Computed values

Cu16FeGa15Se24S8 (No. 1) / DFT-r2SCAN / crystallographic density Dx: 5.29 g/cc / energy relative to competing phases: 8 meV per atom / atomisation energy per atom: 3.62 eV atom⁻¹ / DOS at EF: 0.00 per eV per atom
Zr2BCl2 (No. 166) / vdW-DF3-opt2 / crystallographic density Dx: 4.63 g/cc / energy relative to competing phases: -56 meV per atom / DOS at EF: 0.24 per eV per atom
CaPtSb (No. 216) / r2SCAN+rVV10 / crystallographic density Dx: 8.32 g/cc / atomisation energy per atom: 4.65 eV atom⁻¹ / DOS at EF: 0.666 per eV per atom
Ba24Ge7SiO40 (I-4m2) / r2SCANh / crystallographic density Dx: 6.02 g/cc / energy relative to competing phases: 2 meV per atom
ordered ZnSnSb1.5P0.5 (No. 5) / r2SCAN+rVV10 / crystallographic density Dx: 5.54 g/cc / energy relative to competing phases: 21 meV per atom / atomisation energy per atom: 2.89 eV atom⁻¹
Ti3Mo2Tc3 (No. 71) / DFT-r2SCAN / crystallographic density Dx: 8.69 g/cc / energy relative to competing phases: -15 meV per atom / atomisation energy per atom: 5.97 eV atom⁻¹ / DOS at EF: 0.54 per eV per atom
Ti3Pd5 (P4/mmm) / DFT-PBEsol / crystallographic density Dx: 9.33 g/cc / energy relative to competing phases: 12 meV per atom / DOS at EF: 0.60 per eV per atom
ScTaRu2 (No. 225) / r2SCAN+rVV10 / crystallographic density Dx: 11.31 g/cc / energy relative to competing phases: -59 meV per atom / atomisation energy per atom: 7.16 eV atom⁻¹ / DOS at EF: 0.10 per eV per atom
α-NaFeO2-type SrHfN2 / DFT-r2SCAN / crystallographic density Dx: 8.56 g/cc / energy relative to competing phases: 17 meV per atom / atomisation energy per atom: 6.03 eV atom⁻¹
Ni2BiS (No. 51) / DFT-r2SCAN / crystallographic density Dx: 8.15 g/cc / energy relative to competing phases: 44 meV per atom / atomisation energy per atom: 3.87 eV atom⁻¹ / DOS at EF: 0.52 per eV per atom
Tl2SiSe3 (No. 2) / r2SCAN+rVV10 / crystallographic density Dx: 6.53 g/cc / energy relative to competing phases: -7 meV per atom / atomisation energy per atom: 3.49 eV atom⁻¹; vs measured: density = 6.49 g/cm³ (triclinic, X-ray density)
Lu2Ni2Hg (Cmmm) / DFT-r2SCAN / crystallographic density Dx: 11.87 g/cc / energy relative to competing phases: -13 meV per atom / atomisation energy per atom: 4.19 eV atom⁻¹ / DOS at EF: 0.60 per eV per atom
KLi2PTe4 (I-42m) / r2SCAN+rVV10 / crystallographic density Dx: 4.00 g/cc / energy relative to competing phases: 56 meV per atom / atomisation energy per atom: 2.87 eV atom⁻¹
Sc8Ti9InB36 (No. 166) / DFT-r2SCAN / crystallographic density Dx: 4.28 g/cc / energy relative to competing phases: 37 meV per atom / atomisation energy per atom: 6.47 eV atom⁻¹ / DOS at EF: 0.22 per eV per atom
Ca2IrSi (No. 11) / DFT-r2SCAN / crystallographic density Dx: 5.16 g/cc / energy relative to competing phases: 83 meV per atom / atomisation energy per atom: 4.63 eV atom⁻¹ / DOS at EF: 0.47 per eV per atom
Fe4Ga (No. 87) / DFT-r2SCAN / crystallographic density Dx: 8.00 g/cc / energy relative to competing phases: 69 meV per atom / atomisation energy per atom: 4.33 eV atom⁻¹ / DOS at EF: 0.62 per eV per atom